Calculated properties

LAK on r²SCAN geometries gives an O atom (bonded to 2 In and 1 Ga at 1.82 to 2.15 Å) in amorphous oxide with a metal composition of In:Ga:Zn = 3:2:1 (defect-free, melt-quenched sample 5) (remark: such values missed their lab check; a learned potential made the glass) an oxygen-17 quadrupolar coupling C_Q of 3.38 MHz. hybrid DFT (HSE06) gives the C_O–Sc_Hf complex in HfO2 [Pca21, no. 29] (charge 0, spin 1/2, on the O site with 3 Hf at a mean 2.10 Å, about C1 symmetry, nucleus: O with 3 Hf at 2.04 to 2.12 Å, 2.65 Å from the atom with the most spin) (remark: this charge is never the stable one; the electron may be partly the host's own) a ¹⁷O A-tensor eigenvalue of smallest magnitude of -6.35 MHz, a ¹⁷O A-tensor eigenvalue of intermediate magnitude of -6.56 MHz, a largest-magnitude principal value of the ¹⁷O hyperfine tensor of -18.8 MHz and a core-polarisation term of the isotropic ¹⁷O HFCC of 2.85 MHz. transition-state theory on r²SCAN+rVV10 predicts that the reaction Al-O + NH3 → Al-NH2 + H-O of one molecule with one Al-O bond in LaAlO3 with an amorphous structure (reaction at Al in 4-fold O coordination, cleaving a representative 1.76 Å bond to O that is linked to 2 Al and 1 La at 120° and 134° to the cleaved bond) (remark: not checked against measurements; a learned potential made the glass; other bonds change too; may be several orders of magnitude too high; the search is unsure in glasses with a metal; the attacked bond doesn't fully break; no tunnelling or back reaction) has a log10 of the reaction rate constant k in s⁻¹ at 25 °C, starting from the molecular precursor state beside the bond of 12.1 and a lg r at 25 °C (reaction frequency r per bond in s⁻¹, gas uptake equilibrated at 1 bar) of -27.7. rev-vdW-DF2 gives the reaction Ir(cod)(Cp)* → Ir(cyclo[CCHCHCHCH])(cod)* + H* on Ir(211) precovered with 1.6 (Cp) per nm² (1.82 nm² cell, cod: 1,5-cyclooctadiene) (remark: this method missed its lab check on clean surfaces' barriers; the barrier may be far too high, as the path may not begin at the reactant's lowest pose; any barrier to entering the layer is left out) an apparent activation energy relative to the gas-phase reactant of -2.21 eV. RPBE at r²SCAN's lattice predicts that the Sc_Si–O_i complex in 4H-SiC (4H polytype, charge +1, C1 but nearly Cs symmetry, local vibrational mode: the highest of 2, mainly a stretch of C-O) (remark: the ground state's spin is unsure) has a harm. freq. of 1175 cm-1. r²SCAN on r²SCAN+rVV10 geometries gives a Hf atom (in C6H16HfN2; bonded to 2 N, and to 4 O of the surface) of the adsorbed product of the step O-H* + O-Hf(NEtMe)3* → (O)2Hf(NEtMe)2* + HNEtMe (earlier: Hf(NEtMe)4 binds at O-H and loses NEtMe as HNEtMe) on hydroxylated monoclinic ZrO2(-111), with 4.5 bridging OH per nm² (coverage 0.75 per nm²) (remark: the product may have lower forms) a Bader effective charge of hafnium in the ground state of 2.45 e, a Bader charge on Hf in the core-hole state, including the charge of the hole of 2.51 e and a Bader electrons gained by the adsorbate upon core-hole creation (overestimates the charge transfer) of 0.51. rev-vdW-DF2 predicts that NiCp(NO) adsorbed on Al/Ni-terminated NiAl(110) precovered with 3.0 (Cp) per nm² (1.64 nm² cell) has a d_max(C-C) within the adsorbate of 1.44 Å, a nickel–nitrogen bond length in the adsorbate of 1.85 Å and a nitrogen–oxygen bond length in the adsorbate of 1.45 Å. LC-ωPBE-D3(BJ)/SMD//B3LYP-D4 predicts that the aqueous reaction of OH⁻ and N(CH3)4⁺ with Si(NHSiH3)(NH2)2-NH2 (a model cluster for Si3N4) that breaks the Si–N bond (3 additional explicit water molecules, 1 M preassociated etchant, associative pathway) (remark: this method missed its lab check; the change with temperature is unreliable; ωB97M-V's Si-N barriers are far below those from measured etch rates) has a lg(k/s⁻¹) per bond from Eyring theory at 80 °C and c(preassociated etchant) = 1 mol/L of 1.0.